Computed values

Ni2 O7 Y2 [Fd-3m], 600 K | r2SCAN+U | median free path ℓ of the phonons that carry heat: 35 nm | median heat-carrier speed: 4.1 km s⁻¹ | median τ<sub>ph</sub> (heat carriers): 5.7 ps
TbPtSb [F-43m] | DFT (r2SCAN) | maximum phonon frequency: 175 cm⁻¹ | frequency of the highest longitudinal optical (LO) mode at the Γ point: 155 cm⁻¹ | centroid of the phonon DOS: 116 cm⁻¹ | Debye temperature Θ<sub>D</sub> based on the mean phonon frequency ⟨ω⟩: 223 K | maximum phonon gap: 0 cm⁻¹ | energy of zero-point lattice vibrations: 21.6 meV/atom
As3 Cu1 O8 [C2/m], n-type conduction | r2SCAN with spin–orbit coupling (remark: The undoped crystal's own electrons and holes change the coefficient by 10 μV/K or more up to 10¹⁹ per cm³ at 300 K, up to 10²⁰ at 600 K and up to 10²⁰ at 900 K, and the second set's often at heavier doping and lower temperature too. Those values hang on the gap, and on giving electrons and holes the same relaxation time. r2SCAN usually makes a gap too narrow. HSE06 gives these bands a gap of 0.96 eV) | thermoelectric power (TEP) at 600 K with doping of 1e+18 per cubic centimetre: -131 μV/K | thermoelectric power (TEP) at 600 K with doping of 1e+19 per cubic centimetre: -132 μV/K | thermoelectric power (TEP) at 600 K with doping of 1e+20 per cubic centimetre: -134 μV/K | thermoelectric power (TEP) at 600 K with doping of 1e+21 per cubic centimetre: -43 μV/K
Ag1 Al1 Se2 [P-4m2] | r2SCAN and r2SCAN+rVV10 (remark: signs depend on the cell's orientation) | ionic part of the EO coefficient r<sub>51</sub>: 1.02 pm/V | ionic part of the EO coefficient r<sub>13</sub>: 0.36 pm/V